| crystal | space group | system | theory | remark | result |
|---|---|---|---|---|---|
| CaAg2 | Imma | - | LAK | not checked against measurements | ρλ along the a axis at constant λ 12.1 ×10⁻¹⁶ Ω m²; b-axis ρ₀λ figure of merit in the constant-mean-free-path approximation 19.3 ×10⁻¹⁶ Ω m²; resistivity–mean free path product for transport along c, constant-λ approximation 15.8 ×10⁻¹⁶ Ω m²; direction-averaged ρ₀λ product (constant mean free path approximation) 15.1 ×10⁻¹⁶ Ω m² |
| the reaction 3 Ni(Me-amd)2(g) + SiHCl3(g) → Ni3Si(s) + 6 CH3NCCH2(g) + 6 HCN(g) + 8 H2(g) + 3 HCl(g) | - | Me-amd: N,N'-dimethylacetamidinate | CCSD(T) with measured sublimation enthalpies and rev-vdW-DF2's formation energy of the solid | - | enthalpy of reaction at 298 K 16.57 eV |
| formation of HN(CH3)2* and Hf* from Hf(N(CH3)2)* and H* on the Hf/N-terminated (100) surface of HfN | - | - | rev-vdW-DF2 | this method missed its lab check; the saddle is only one stage's, and another may be higher; DFT didn't follow the whole path | Ea relative to separately adsorbed reactants 1.86 eV |
| near-interface N_O in an a-HfO2/a-InGaZn4O7 stack | - | 0.8 Å into the amorphous InGaZn4O7 from interface 2, at a site bonded to 1 Hf + 1 In + 2 Zn | r2SCAN meta-GGA | one site in one model; includes a wider rearrangement of the stack; the same calculation in HSE06 missed its lab check | effective electron correlation energy, U_eff, of the defect in charge state 0 -0.42 eV |
| O at the Σ17 (530)[001] symmetric tilt grain boundary in bcc W | - | interstitial, 3.42 solute atoms per nm² | r2SCAN + Landauer transport | this method missed its lab check on pure metals' clean boundaries; the solute changed the boundary's structure; the functionals differ widely on the added resistance; may not be converged | increase in resistance-area product over the clean boundary -0.21 fΩ m²; RA 1.33 fΩ m²; mean probability of electron backscattering at the interface 52.8 %; conductance per area from the Landauer formula 0.3965 ×10¹⁵ S/m² |
| monolayer In2SeTe2 in the α-In2Se3 structure with atomic sequence Se–In–Te–In–Te from bottom to top | - | relaxed from a polar start, fourfold metal below and sixfold above | PBEsol with spin-orbit coupling | not checked against measurements; rough, as the gap is nearly or fully closed; another form is lower than the polar one | E_VBM − E_vac(top) at 0.14 of the way from Γ to M -5.216 eV; conduction band minimum at 0.08 of the way along Γ–K relative to the top vacuum level -5.153 eV |
| gas-phase oxidative addition Cu(hfac) + SiH2Cl2 → Cu(SiH2Cl)(hfac)Cl | - | hfac: hexafluoroacetylacetonate | ωB97X-D3(BJ) | - | Hirshfeld charge of Cu in the first reactant 0.47 e; reacting Si-Cl bond distance in reactant 2 2.04 angstrom; Mayer bond order of the second reactant's reacting silicon–chlorine bond 1.18; q_Hirshfeld(Si) in reactant 2 0.35 e |
| SiH2I2/θ-TaN(0001) with a full monolayer of NH on the next-layer N positions | - | coverage 1.12 per nm², intact | rev-vdW-DF2 | not checked against measurements; an idealized termination; at best metastable, as a reacted form is lower in r2SCAN+rVV10 | adsorption energy E_ads (negative = exothermic) -0.44 eV |
| a single Ta adatom at an A step (with a square microfacet) of Pt(111) | - | - | r2SCAN+rVV10 | this method missed its lab check on metal adatoms; the adatom is metastable, as it's lower once it enters or rearranges the surface; the slab's magnetism may be an artefact | adsorption energy at the base of the step, with respect to an isolated atom (negative means binding) -9.852 eV |
| Si | - | substitutional Se dopant complexed with a substitutional Se dopant (SeSi–SeSi), charge +1, spin 1/2, about D3d symmetry, nucleus: Si with 4 Si at 2.35 to 2.37 Å, 3.74 Å from the atom with the most spin, mean of 12 alike | r2SCAN on HSE06 geometries | probably depends on the cell's size; sensitive to the k-mesh; the isotropic part lacks core polarization | A_iso(²⁹Si) -11.8 MHz; anisotropic ²⁹Si hyperfine constant b (A∥ = a + 2b) -0.55 MHz |
| amorphous Ta40W35Si25 with one added Sb atom | - | relaxed from the largest voids, mean over sites | RPBE on r2SCAN geometries | the same calculation in r2SCAN missed its lab check; a learned potential made the glass; single hops understate the barrier to diffusion | minimum single-hop barrier 1.72 eV |
| Cu-substituted CdTe (F-43m, 3.12% Cu occupancy on the Cd site, 4.5×10²⁰ cm⁻³) | - | periodic array of neutral dopants, at the undoped r2SCAN+rVV10 lattice, no spin-orbit coupling | r2SCAN meta-GGA | not checked against measurements | Fermi level depth below the valence band maximum (undoped host, rigid-band approximation, same hole concentration) 0.126 eV; DOS(EF) of the pristine host under equivalent rigid-band hole doping 5.4e+21 per eV per cm³ |
| amorphous Ta2O5 bearing 4.7 OH groups per square nanometer | - | Cl atom (in AlCl2; bonded to Al; accepting an H bond from O) of the adsorbed product of the step O-H* + AlCl3 → O-AlCl2* + HCl, coverage 0.79 per nm² | r2SCAN ΔSCF on r2SCAN+rVV10 geometries | its lab check passed, but had no case like this; one small patch, and a learned potential made the glass; the surface is metastable, as it has a lower form; the product may have lower forms | Cl 2p3/2 binding energy (referenced to the vacuum level of the adsorbate-free surface, calibrated to one measured line) 203.14 eV |
| HfSiO4 | I41/amd | Ti on Hf's site next to a vacancy of Si, in its lowest form at each charge | r2SCAN meta-GGA | the supercell may bias an open shell's anisotropy; not checked against measurements | lowest eigenvalue of the elastic dipole tensor in charge state -3, with the Fermi level at the VBM (positive for lattice expansion) 6.6 eV; intermediate principal value of the elastic dipole tensor (positive = expansive) for charge state -3, Fermi level at the VBM 7.1 eV; P_max(q = -3, EF = E_VBM), largest eigenvalue of the elastic dipole tensor (positive = expansion) 17.3 eV |
| hydroxyl-covered monoclinic HfO2(-111) with OH densities of 2.3 nm⁻² (terminal) and 2.3 nm⁻² (bridging) | - | surface Hf atom (bonded to 7 O; 1.8 Å below the adsorbate-free surface's top heavy atom) beside intact adsorbed AlMeCl2, coverage 0.76 per nm² | PBEsol ΔSCF on r2SCAN+rVV10 geometries | its lab check passed, but had no case like this; its calibration, in a metal, may not carry over; a bond of the surface opens; less sure for a transition metal in a compound | Hf 4f7/2 binding energy (referenced to the vacuum level of the adsorbate-free surface, calibrated to one measured line) 21.10 eV |
| reaction Ni(CH3CH(CH3)NC(CH3)NC(CH3)CH3)(iPr-amd)* → Ni(iPr-amd)* + CH3CH(CH3)NC(CH3)NC(CH3)CH3* on Al-terminated NiAl(100) | - | iPr-amd: N,N'-diisopropylacetamidinate | harmonic transition-state theory on RPBE//rev-vdW-DF2 | only an estimate, as no saddle converged | log10 kf(200 °C) in s⁻¹ 6.9; log10 kf(300 °C) in s⁻¹ 8.0; log10 kf(400 °C) in s⁻¹ 8.7; log10 of the site-normalized backward rate constant in s⁻¹ at unit coverages, 300 °C -7.4 |